| Compound | Case | Method | Remark | Result |
|---|---|---|---|---|
| bare Mo(110) | MoCl5 adsorbed on a full inhibitor layer of 1,3-diisopropylimidazol-2-ylidene (bound by IiPr → C9H15N2* + ½ H2; 2.0 per nm²), 1.54 nm² cell | transition-state theory on rev-vdW-DF2//r2SCAN+rVV10 | not checked against measurements; each molecule is taken to wait as the bound ion; the adsorbed precursor is ionized, so this holds only at about one per cell; the reference layer relaxed to a lower form; with estimated vibrations | Arrhenius parameter E_a of molecular desorption at 400 °C 2.01 eV; 250 °C rate constant for desorption as the intact molecule, as log10(k/s⁻¹) -2.6; 400 °C rate constant for desorption as the intact molecule, as log10(k/s⁻¹) 1.8; 550 °C rate constant for desorption as the intact molecule, as log10(k/s⁻¹) 4.5 |
| hydroxylated w-ZnO(0001) with 5.6 bridging OH nm⁻² | tetrakis(dimethylamido)hafnium adsorbed on a full inhibitor layer of (dimethylamino)trimethylsilane (bound by SiMe3(NMe2) + H* → SiC3H9* + C2H7N; 2.8 per nm²), less one molecule per cell,, 1.44 nm² surface unit cell | transition-state theory on optB88-vdW//r2SCAN+rVV10 | not checked against measurements; the polar slab has an unscreened field; with estimated vibrations | Arrhenius parameter E_a of molecular desorption at 250 °C 1.75 eV; 150 °C rate constant for desorption as the intact molecule, as log10(k/s⁻¹) 3.7; 250 °C rate constant for desorption as the intact molecule, as log10(k/s⁻¹) 7.7; 350 °C rate constant for desorption as the intact molecule, as log10(k/s⁻¹) 10.4 |
| OH-terminated amorphous SiO2 (4.1 OH nm⁻²) | Si(NCO)4 adsorbed on a full inhibitor layer of (dimethylamino)trimethylsilane (bound by SiMe3(NMe2) + H* → SiC3H9* + C2H7N; 2.8 per nm²), less one molecule per cell,, 1.45 nm² surface unit cell | transition-state theory on rev-vdW-DF2//r2SCAN+rVV10 | not checked against measurements; one patch of a glass that a learned potential made; the slab has a lower form; with estimated vibrations | Arrhenius parameter E_a of molecular desorption at 250 °C 0.63 eV; 150 °C rate constant for desorption as the intact molecule, as log10(k/s⁻¹) 10.3; 250 °C rate constant for desorption as the intact molecule, as log10(k/s⁻¹) 11.8; 350 °C rate constant for desorption as the intact molecule, as log10(k/s⁻¹) 12.7 |
| OH-terminated amorphous Al2O3 (7.2 OH nm⁻²) | MoO2Cl2 adsorbed on a full inhibitor layer of pinacolborane (bound by HBpin + H* → BC6H12O2* + H2; 2.7 per nm²), less one molecule per cell,, 1.11 nm² surface unit cell | transition-state theory on HSE06-D3(BJ)//r2SCAN+rVV10 | not checked against measurements; one patch of a glass that a learned potential made; the slab has a lower form; with estimated vibrations | Arrhenius parameter E_a of molecular desorption at 400 °C 1.62 eV; 250 °C rate constant for desorption as the intact molecule, as log10(k/s⁻¹) 2.7; 400 °C rate constant for desorption as the intact molecule, as log10(k/s⁻¹) 6.2; 550 °C rate constant for desorption as the intact molecule, as log10(k/s⁻¹) 8.4 |
| pristine W(110) | HfCl4 adsorbed on a full inhibitor layer of phenylphosphonic acid (bound by PhPO3H2 → PC6H6O3* + ½ H2; 2.0 per nm²), 1.48 nm² surface unit cell | transition-state theory on rev-vdW-DF2//r2SCAN+rVV10 | not checked against measurements; with estimated vibrations | Arrhenius parameter E_a of molecular desorption at 250 °C 1.08 eV; 150 °C rate constant for desorption as the intact molecule, as log10(k/s⁻¹) 5.4; 250 °C rate constant for desorption as the intact molecule, as log10(k/s⁻¹) 7.9; 350 °C rate constant for desorption as the intact molecule, as log10(k/s⁻¹) 9.5 |
| pristine Ru(0001) | bis(cyclopentadienyl)cobalt adsorbed on a full inhibitor layer of acetylacetone (enol) (bound by Hacac → C5H7O2* + ½ H2; 2.5 per nm²), less one molecule per cell,, 1.57 nm² surface unit cell | transition-state theory on optB88-vdW//r2SCAN+rVV10 | not checked against measurements; with estimated vibrations | Arrhenius parameter E_a of molecular desorption at 250 °C 1.15 eV; 150 °C rate constant for desorption as the intact molecule, as log10(k/s⁻¹) 2.8; 250 °C rate constant for desorption as the intact molecule, as log10(k/s⁻¹) 5.4; 350 °C rate constant for desorption as the intact molecule, as log10(k/s⁻¹) 7.2 |
| amorphous WO3 with 4.1 OH per nm² (a model of tungsten's native oxide) | H2O adsorbed on a full inhibitor layer of ethanol (bound by EtOH + OH* → C2H5O* + H2O; 3.4 per nm²), 1.46 nm² cell | transition-state theory on optB88-vdW//r2SCAN+rVV10 | r2SCAN+rVV10 missed its lab check on layers' densities and losses; one patch of a glass that a learned potential made | Arrhenius parameter E_a of molecular desorption at 250 °C 0.45 eV; 150 °C rate constant for desorption as the intact molecule, as log10(k/s⁻¹) 11.1; 250 °C rate constant for desorption as the intact molecule, as log10(k/s⁻¹) 12.1; 350 °C rate constant for desorption as the intact molecule, as log10(k/s⁻¹) 12.8 |
| pristine amorphous HfO2 | MoF6 adsorbed, 1.19 nm² surface unit cell | transition-state theory on HSE06-D3(BJ)//r2SCAN+rVV10 | not checked against measurements; a lower, reacted state exists; includes a rearrangement of the surface; one patch of a glass that a learned potential made | Arrhenius parameter E_a of molecular desorption at 250 °C 2.89 eV; 150 °C rate constant for desorption as the intact molecule, as log10(k/s⁻¹) -16.8; 250 °C rate constant for desorption as the intact molecule, as log10(k/s⁻¹) -10.2; 350 °C rate constant for desorption as the intact molecule, as log10(k/s⁻¹) -5.7; 450 °C rate constant for desorption as the intact molecule, as log10(k/s⁻¹) -2.5 |
| bare (100) face of TiN | tricarbonyl(cycloheptatriene)molybdenum adsorbed on a full inhibitor layer of bis(dimethylamino)dimethylsilane (bound by SiMe2(NMe2)2 → SiC4H12N* + C2H6N*; 1.1 per nm²), less one molecule per cell,, 1.78 nm² surface unit cell | transition-state theory on optB88-vdW//r2SCAN+rVV10 | not checked against measurements; with estimated vibrations | Arrhenius parameter E_a of molecular desorption at 250 °C 1.94 eV; 150 °C rate constant for desorption as the intact molecule, as log10(k/s⁻¹) -3.0; 250 °C rate constant for desorption as the intact molecule, as log10(k/s⁻¹) 1.5; 350 °C rate constant for desorption as the intact molecule, as log10(k/s⁻¹) 4.5 |
| pristine Cu(111) | (2,4-dimethylpentadienyl)(ethylcyclopentadienyl)ruthenium adsorbed on a full inhibitor layer of 3-hexyne (bound by hexyne → C6H9* + ½ H2; 2.7 per nm²), less one molecule per cell,, 1.48 nm² surface unit cell | transition-state theory on r2SCAN+rVV10 | not checked against measurements; with estimated vibrations | Arrhenius parameter E_a of molecular desorption at 250 °C 0.83 eV; log10 of the frequency factor for molecular desorption in s⁻¹ at 250 °C 18.9; 150 °C rate constant for desorption as the intact molecule, as log10(k/s⁻¹) 8.9; 250 °C rate constant for desorption as the intact molecule, as log10(k/s⁻¹) 10.9; 350 °C rate constant for desorption as the intact molecule, as log10(k/s⁻¹) 12.1 |
| Si(100)-2×1 fully covered by H–Si–Si–NH2 dimers with the same orientation along the row | MoOCl4 adsorbed, 1.18 nm² surface unit cell | transition-state theory on rev-vdW-DF2//r2SCAN+rVV10 | not checked against measurements; an electron probably moves on adsorption | Arrhenius parameter E_a of molecular desorption at 250 °C 1.21 eV; 150 °C rate constant for desorption as the intact molecule, as log10(k/s⁻¹) 2.7; 250 °C rate constant for desorption as the intact molecule, as log10(k/s⁻¹) 5.5; 350 °C rate constant for desorption as the intact molecule, as log10(k/s⁻¹) 7.4; 450 °C rate constant for desorption as the intact molecule, as log10(k/s⁻¹) 8.7 |
| amorphous Si3N4 with 4.3 NH2 and 4.3 NH per nm² | bis(N,N'-diisopropylacetamidinato)cobalt adsorbed, 2.33 nm² cell | transition-state theory on r2SCAN+rVV10 | not checked against measurements; one patch of a glass that a learned potential made; the slab has a lower form | Arrhenius parameter E_a of molecular desorption at 250 °C 1.15 eV; log10 of the frequency factor for molecular desorption in s⁻¹ at 250 °C 19.3; 150 °C rate constant for desorption as the intact molecule, as log10(k/s⁻¹) 5.7; 250 °C rate constant for desorption as the intact molecule, as log10(k/s⁻¹) 8.3; 350 °C rate constant for desorption as the intact molecule, as log10(k/s⁻¹) 10.1; 450 °C rate constant for desorption as the intact molecule, as log10(k/s⁻¹) 11.3 |